Calculated properties

At the r2SCAN level, Pd6Ga2Al in P42/mnm shows a mean Pd Bader volume of 16.9 Å^3, a mean Ga Bader volume of 11.6 Å^3 and a mean Al Bader volume of 5.2 Å^3.
At the HSE06 level, cubic Ca3CdF8 in Pm-3m shows a calculated bandgap of 7.32 eV.